Simulation summary

Q: What does HSEsol give for zinc blende SiGe (space group #216) (under biaxial strain of +1.5% in the (111) plane, other dimensions fixed)?
A: The computed minimum direct band gap is 2.083 eV.

Q: What does TASK give for Rb2Li2PbO4 (space group C2/m)?
A: The computed minimum direct band gap is 2.770 eV.

Q: What does r²SCAN give for MgGa₂Se₃Te (space group #1) (ε_[010] = +0.75%, uniaxial)?
A: The computed minimum direct band gap is 2.195 eV.

Q: What does HSE give for Mg2Cd2HgTe5 (space group Imm2) (+1.6% biaxial strain in the (100) plane, other dimensions held)?
A: The computed minimum direct band gap is 1.651 eV.

Q: What does MN15 give for the mercury aluminum selenide HgAl₂Se₂ (space group #166)?
A: The computed minimum direct band gap is 3.585 eV.

Task: estimate the HISS result for the magnesium zinc telluride MgZnTe₂ (space group #122).
Answer: computed minimum direct band gap 3.143 eV

Q: What does MS-PBEl give for the magnesium mercury zinc sulfide Mg₂HgZn₂S₅ (space group #119) (at a pressure of 1.5 GPa)?
A: The computed minimum direct band gap is 1.906 eV.

Task: estimate the r²SCAN result for Y2TeSeF2 (space group C2/m).
Answer: computed minimum direct band gap 1.309 eV